When a neutral Ge-on-Cu antisite (site 2 of 3) in Cu5Ge [C2/m] (36-atom cell, Cu-rich) is calculated with DFT-PBEsol, the formation energy E_f is 0.65 eV.

When Pt2Cu (001) [#63] (film thickness 9.7 Å) is calculated with hybrid DFT (HSE06) (remark: doubtful: it includes the strain energy of another functional's geometry), the specific surface energy is 2.01 J m⁻².

We ran hybrid DFT (HSE06) on a neutral Ca monovacancy (site 1 of 3) in SrCa5Ag6 [#10] (24-atom cell, chemical potentials of the pure elements) (remark: doubtful: it includes the strain energy of another functional's geometry) and found that its formation energy E_f is 0.44 eV.

We ran LDA+SOC on a free-standing 2D crystal of CdPSe2S [#12] (1 monolayer) and found that its ionization energy is 5.90 eV.

When a neutral Te monovacancy (site 4 of 8) in CdZnTe2 [#160] (48-atom cell, chemical potentials of the pure elements) is calculated with DFT (r2SCAN) (remark: doubtful: it includes the strain energy of another functional's geometry), the formation energy E_f is 2.37 eV.

We ran hybrid DFT (HSE06) on Bi substituting for Ti (5-fold site) in TiO2(B) [C2/m] (1 in 12) and found that its calculated max. energy gap near EF is 1.733 eV, its calculated energy gap between occupied and unoccupied states is 0.972 eV, its total spin moment per cell is 1 Bohr magnetons and its maximum site-projected spin moment is 0.154 Bohr magnetons. As measured, TiO2 (TiO2 (B), C2/m) has a band gap of 3.0 eV (n-type).

We ran hybrid DFT (HSE06) on a thin (11-20)-oriented layer of RbRuF6 (~8 Å thick) and found that its CBM depth below vacuum is 6.21 eV.

When InCu3Au4Sn4 [#12] is calculated with PET-OMat-S (machine-learned potential), the atomic volume is 20.0 Å³/atom.